With GGA-PBEsol, we obtain for HfMoN (P4/nmm) a mean density of states in a window of roughly ±0.4 eV centred on E_F of 0.423 states/eV per atom, a shear modulus (VRH average) of 153.1 GPa, an isotropic Young's modulus in the Voigt–Reuss–Hill (VRH) scheme of 386.9 GPa, an elastic stiffness coefficient c11 of 491.0 GPa, an elastic stiffness coefficient c12 of 159.4 GPa and an elastic stiffness coefficient c13 of 165.5 GPa.
Calculations on Y3Pt2AgIn3 (P31m) with r²SCAN yield an a of 7.745 angstrom and a lattice parameter c of 3.817 angstrom.